First-principles data

BEEF-vdW predicts that PrAg2Ga2 (I4/mmm) has a magnetization M of 0.51 μB/atom. PET-OMAD-S (machine-learned potential) predicts that Ni4AgSe8 (F-43m, #216) (+1.6% uniaxial strain along [111]) has a cell volume per atom of 19.7 Å³/atom.